Computed values

compound & system & theory & remark & result \\
\hline
adsorbate-free CoSi₂(111) cut to expose an intact Si-Co-Si sandwich layer & Hf atom (bonded to 3 N and C, and to 3 Co and Si of the surface) of intact adsorbed HfCp(NMe2)3, adsorbed at an areal density of 0.91/nm² & r2SCAN+rVV10 & partly dissociated, with a bond stretched by over 18% & shortest Hf–N bond 2.23 Å; longest Hf–N bond 2.28 Å; Hf–C bond length 2.42 Å; smallest r(Hf–Co) to a substrate atom 3.20 Å; maximum bond length r_max(Hf–Co_surf) 3.22 Å; bond length between adsorbate Hf and surface Si 3.26 Å \\
hydroxylated monoclinic HfO₂ (001) facet with 7.6 μ-OH groups per nm² & Hf atom (in C4H12HfN2; bonded to 2 N, and to 3 O of the surface) of the adsorbed product of the step O-H* + O-Hf(NMe2)3* → (O)2Hf(NMe2)2* + HNMe2 (earlier: Hf(NMe2)4 binds at O-H and loses NMe2 as HNMe2), adsorbed at an areal density of 0.95/nm² & r2SCAN+rVV10 & the product may have lower forms & shortest Hf–N bond 2.04 Å; longest Hf–N bond 2.20 Å; smallest r(Hf–O) to a substrate atom 2.00 Å; maximum bond length r_max(Hf–O_surf) 2.03 Å; vertical distance above the highest heavy atom of the adsorbate-free surface 0.9 Å \\